r2SCAN+rVV10 run on AuNi3Sb8 (No. 148), neutral Ni-on-Sb antisite (Ni_Sb) (next to 3 Ni and 1 Sb), 48-atom simulation cell finished: density of states within about 0.4 eV of the Fermi level = 0.405 states/eV per atom
PBEsol run on NiPt3Ca2Si4 (No. 115), neutral Ni-on-Si antisite (Ni_Si) (site 1 of 3), 30-atom cell, chemical potentials of the pure elements finished: formation energy = 1.08 eV
HSE12s run on Ti3W4 (R-3m), (0001) surface, 12.7 Å film finished: density of states within about 0.2 eV of the Fermi level = 0.484 states/eV per atom
rev-vdW-DF2 run on TiNbMnRu, (110) film, about 9 Å thick finished: density of states within about 0.2 eV of the Fermi level = 0.863 states/eV per atom
r2SCAN run on InGa3Al4Sb4As4 (P1) finished: volume = 26.6 Å³ per atom
PBEsol run on Al7Mg2Ca3 (No. 12), (100)-oriented surface, 13.8 Å thin film finished: density of states within about 0.2 eV of the Fermi level = 0.448 states/eV per atom
HSE06 run on LaCs3I6 (No. 84), Cl on the I site (Cl_I) (5-fold site), 1 out of 24 finished: lattice constant a = 10.76 Å, lattice constant c = 8.914 Å, mean distance from the doped site to its nearest neighbour = 2.733 Å, change in volume per atom = -0.549 %
PET-OMat-S (machine-learned potential) run on ZnAu2PtSc4 (No. 166), (11-20)-oriented surface, 7.0 Å thin film finished: surface energy = 1.09 J/m²
r2SCAN run on SrCaSi2N2 (P21/m) finished: formation energy = -0.90 eV per atom
PBEsol run on ReAgKBr5Cl (No. 1) finished: magnetic moment = 0.33 μB per atom
r2SCAN run on ZrPtZnIn (F-43m) finished: density of states within about 0.2 eV of the Fermi level = 0.385 states/eV per atom, mean Fermi velocity = 5.854 10⁵ m/s
PBEsol run on NiPt2Fe9 (No. 123), neutral Fe-on-Pt antisite (Fe_Pt), 48-atom cell, chemical potentials of the pure elements finished: formation energy = 0.95 eV